{"formula": "amorphous Al2O3 with 7.2 OH per nm²", "case": "reaction O-H* + MoF6 → O-MoF5* + HF at a full inhibitor layer of ethanol (bound by EtOH + OH* → C2H5O* + H2O; 5.4 per nm²), 1.11 nm² cell, gas at 10 Pa", "xc": "transition-state theory on rev-vdW-DF2//r2SCAN+rVV10", "remark": "not checked against measurements; from a constrained structure, not a true saddle; one patch of a glass that a learned potential made; the slab has a lower form; with estimated vibrations", "log10 of the net rate per site in s⁻¹ at 250 °C, ignoring competing reactions": -4.2, "log10 of the net rate per site in s⁻¹ at 400 °C, ignoring competing reactions": -3.6, "log10 of the net rate per site in s⁻¹ at 550 °C, ignoring competing reactions": -3.1}
{"formula": "bare (110) face of tungsten", "case": "reaction [C5H14NSi]* + Mo(NtBu)2(NMe2)2 → NMe2* + [C5H14NSi]Mo(NtBu)2(NMe2)* (Mo(NtBu)2(NMe2)2 = bis(tert-butylimido)bis(dimethylamido)molybdenum) at a full inhibitor layer of (dimethylamino)trimethylsilane (bound by SiMe3(NMe2) → SiC5H14N* + ½ H2; 2.0 per nm²), supercell area 1.48 nm², p_gas = 10 Pa", "xc": "transition-state theory on r2SCAN+rVV10", "remark": "not checked against measurements; the product can fall back, so it assumes a further step that takes 1 s; with estimated vibrations", "log10 of the net rate per site in s⁻¹ at 150 °C, ignoring competing reactions": -23.7, "log10 of the net rate per site in s⁻¹ at 250 °C, ignoring competing reactions": -20.6, "log10 of the net rate per site in s⁻¹ at 350 °C, ignoring competing reactions": -19.8}
{"formula": "amorphous HfO2 with 6.7 OH per nm²", "case": "reaction O-[C6H11]* + Ru(EtCp)2 → O-Ru(EtCp)* + [C6H11]EtCp (Ru(EtCp)2 = bis(ethylcyclopentadienyl)ruthenium) at a full inhibitor layer of 3-hexyne (bound by hexyne + H* → C6H11*; 2.5 per nm²), less one molecule per cell,, 1.19 nm² cell, gas at 10 Pa", "xc": "transition-state theory on optB88-vdW//r2SCAN+rVV10", "remark": "not checked against measurements; crowded by its periodic images; one patch of a glass that a learned potential made; with estimated vibrations", "log10 of the net rate per site in s⁻¹ at 150 °C, ignoring competing reactions": -26.9, "log10 of the net rate per site in s⁻¹ at 250 °C, ignoring competing reactions": -21.8, "log10 of the net rate per site in s⁻¹ at 350 °C, ignoring competing reactions": -18.6}
{"formula": "amorphous SiO2 with 4.1 OH per nm²", "case": "reaction O-H* + Hf(OtBu)4 → O-Hf(OtBu)3* + tBuOH (Hf(OtBu)4 = tetrakis(tert-butoxo)hafnium) at a full inhibitor layer of butylphosphonic acid (bound by BuPO3H2 + OH* → PC4H10O3* + H2O; 3.4 per nm²), less one molecule per cell,, 1.45 nm² cell, gas at 10 Pa", "xc": "transition-state theory on HSE06-D3(BJ)//r2SCAN+rVV10", "remark": "not checked against measurements; from a constrained structure, not a true saddle; one patch of a glass that a learned potential made; the separated products may be too high; the slab has a lower form; with estimated vibrations", "log10 of the net rate per site in s⁻¹ at 150 °C, ignoring competing reactions": -20.8, "log10 of the net rate per site in s⁻¹ at 250 °C, ignoring competing reactions": -18.5, "log10 of the net rate per site in s⁻¹ at 350 °C, ignoring competing reactions": -16.8}